Computed values

According to r2SCAN+D3(BJ), PbHgBr2I2 [No. 12] has an average volume per atom of 36 Å3/atom.